At the SevenNet-l3i5 (machine-learned potential) level, Li3O4U (space group #13) shows an E_f of -2.55 eV per atom. According to DFT-LDA, Ta2CN (space group P-3m1) has a D(E) averaged from about 0.4 eV below to about 0.4 eV above EF of 0.349 states/eV per atom. At the r2SCAN meta-GGA level, tungsten diarsenide (space group #12) shows a minimum nearest-neighbour distance for W of 2.584 Å. According to WC, HfSn3O8 (space group C222) has a CBM effective mass of 0.31 mₑ. According to DFT (PBEsol), MoPt4 (space group #166) has a K0 of 286 GPa. At the revTPSS level, Cd2HgMgS4 (space group #121) (uniaxial strain ∥ [100]: +0.8%) shows an energy at which optical absorption first reaches 10 per micrometre of 2.751 eV, a reflectivity at 589 nm of 20.90 %, a real part of the complex refractive index at 589 nm of 2.656, an extinction coefficient at 589 nm of 0.256, a real part of the complex refractive index at 193 nm of 2.167 and an extinction coefficient at 193 nm of 1.598. At the DFT (PBEsol) level, CaH6LuNa (space group #174) ((11-20) plane strained biaxially by +1.6%) (remark: doubtful) shows a reciprocal of the direction-averaged inverse hole effective mass of 1.195 mₑ. According to r2SCAN meta-GGA, Ge3Se8Sr2 (space group #12) (under 2 GPa) has a volume of 26.0 Å3/atom. When unstrained BaO (cubic, Fm-3m) is measured, the density is 5.992 g/cm³ (single crystal, 298 K). At the HSE06 hybrid DFT level, NiAs-type barium oxide ((10-10) plane strained biaxially by -2%) shows a cell length c of 6.462 Å, a ρ_calc of 6.382 g/cc, a ⟨dNN⟩ of 2.695 Å, a shortest bond length from Ba to its first coordination sphere of 2.695 Å, a maximum first-shell Ba–neighbour separation r_max of 2.751 Å and a strain perpendicular to the (10-10) plane of 1.797 %. According to DFT (PBEsol), Pb4SSe2Te (space group #74) (Imma ordered phase, 62% dissimilar pairs) has a computed bandgap energy of 0.00 eV. According to DFT (PBEsol), Y5LiIn4 (space group P4/mmm) (at 3 GPa) has a volume of 24.0 Å3/atom. At the optB86b-vdW level, carbon dioxide (space group #64) shows a minimum optical phonon frequency ω_min at the Γ point (imaginary modes negative) of 64.37 1/cm.